Computed values

[DFT-HSE06] interstitial H defect in the near-interface region of a SiO2/4H-SiC(1-100) stack, 5.6 Å from interface 2 in a-SiO2, bonded to 1 O for q = +1 and to 1 O for q = -1 (remark: one site in one model; a metastable level; the H stays a proton, with its electrons on the stack's own atoms; this method missed its lab check; includes rebonding): mass-weighted displacement ΔQ between the charge states (+1/0) = 7.8 amu^½ Å
[HSE06 on r2SCAN+rVV10 geometries] perovskite-phase CaTiO3 with 1 zinc substituted for titanium and 1 oxygen vacancy for every 8 formula units, lowest-energy configuration found, zero stress, space group P1 (remark: not checked against measurements): calculated band gap = 3.2 eV
[DD-PBE0 on HSE06 geometries] β-Ga2O3, Ti–Zn complex (Ti(Ga)–Zn(Ga)), charge +1, spin 1/2, on the Ga site with 4 O at a mean 1.84 Å and the Ga site with 6 O at a mean 2.00 Å, about C1 symmetry, nucleus: Ga with 6 O at 1.93 to 2.07 Å, 2.04 Å from the atom with the most spin (remark: the isotropic part lacks core polarization): isotropic ⁶⁹Ga hyperfine coupling a = -46.6 MHz, axial ⁶⁹Ga hyperfine coupling b (A∥ = a + 2b) = -0.14 MHz
[PBEsol ΔSCF on HSE06 geometries] SiO2 on polar GaN surfaces, N atom (bonded to 1 Si at 1.68 Å and 3 Ga at 1.98 to 2.04 Å; bonded to the added Si; 1.5 Å into the GaN from the interface at the Ga face (0001) of GaN) at a Ga dangling bond (backed by three N) with Si in place of the Ga (charge +2; 1.3 Å into the GaN from the interface at the Ga face (0001) of GaN) in a stack (remark: atoms' shifts narrowly missed their lab check; one small model of the interface): core-level N 1s binding-energy shift (relative to the mean line inside the GaN without the defect) = 1.37 eV, initial-state part of the N 1s shift (relative to the mean line inside the GaN without the defect) = 1.12 eV, final-state (screening) part of the N 1s shift (relative to the mean line inside the GaN without the defect) = 0.25 eV
[harmonic transition-state theory on r2SCAN+rVV10//rev-vdW-DF2] CHCHCHCC* + O* -> CCHCHCC* + OH* on Ir (100) (remark: the same calculation in rev-vdW-DF2 missed its lab check on barriers): log10 of the backward rate constant in s⁻¹ (300 °C, per site at unit coverages) = 9.9
[RPBE//rev-vdW-DF2] reaction Mo(CH2CHCH2)Cp(CO)2* → MoCp(CO)2* + CH2CHCH2* on Mo(321) (remark: DFT didn't follow the whole path): energy of the transition state relative to the gas-phase reactant = -1.65 eV
[LDA on PBEsol geometries] CuAl2 [No. 140], random substitution of aluminum by chlorine, defect-to-lattice-site ratio 6.2:100, corresponding to 9% of the aluminum positions (remark: the lattice partly rebuilt itself on relaxing): density of states at the Fermi level = 0.31 states/(eV atom)
[DD-r2SCAN] bixbyite In2O3, Mg–Mo complex (Mg(In)–Mo(In)), ground-state structure at each charge state q (remark: not checked against measurements): relaxation volume (charge +1, Fermi level at the valence band top) = -7.6 Å³, relaxation volume (charge +1, Fermi level at the conduction band bottom) = -1.9 Å³
[DFT-r2SCAN] amorphous mixed oxide of indium, gallium and zinc in the atomic proportions 2:3:1, In atom (neighbours O at 2.13, 2.13, 2.15, 2.15, 2.24 and 2.44 Å; nearest metal Zn at 3.02 Å; 4.35 Å from the defect) at an O vacancy holding one H (charge 0; as H on metal; the missing O was bonded to 1 In, 1 Ga and 1 Zn; nearest metals Ga at 1.9 Å, Zn at 2.0 Å, In at 2.1 Å, In at 3.2 Å and In at 3.2 Å) (remark: a learned potential made the glass; it may ionize in a larger cell; this form is never the stable one in HSE06): net s spin on the atom (in its PAW sphere) = 0.007 electrons, net p spin on the atom (in its PAW sphere) = 0.000 electrons, net d spin on the atom (in its PAW sphere) = 0.001 electrons
[HSE06//r2SCAN+rVV10] β-Si3N4(10-10) with 4.5 NH2 per nm² and 4.5 NH per nm², after exchanging 1.5 NH2 per nm² for F, 1.32 nm² surface cell: shift of the vacuum level from the unmodified surface (against the potential deep in the slab) = 0.42 eV
[DFT-PBEsol] TiSi [Pnma], Si on Ti's site paired with one Ti vacancy (remark: the same calculation in r2SCAN missed its lab check on diffusion in compounds; a lower path may exist): migration barrier counted from the lowest metastable state on its path (along a) = 3.46 eV
[rev-vdW-DF2 with HSE06 band edges] cubic SrTiO3 [Pm-3m], P on O's site, with the pure elements as reservoirs (remark: an unsure finite-size correction; not checked against measurements): formation energy with Fermi level in mid gap = 2.06 eV, most stable charge with Fermi level in mid gap = 7 e